Calculated properties

Compound	Case	Functional	Remark	Initial-state O 1s core-level binding energy shift relative to the O average in the defect-free film [eV]	Initial-state O 1s core-level binding energy shift relative to the same atom in the defect-free structure [eV]
amorphous InGaZnO4 of low density (5.24 g/cm³)	O atom (bonded to 1 In, 1 Ga and 1 Zn; 2.52 Å from the defect) at interstitial H (charge -1; as H on metal; nearest metals Ga at 1.6 Å, Ga at 1.8 Å, Ga at 2.6 Å, Zn at 2.7 Å and Zn at 3.4 Å)	r2SCAN	not checked against measurements; a learned potential made the glass; usually not the lowest form at this charge; without the cell's charged background, about 0.2 eV higher per unit of positive charge; with the core hole its sign may differ	-0.39	-0.25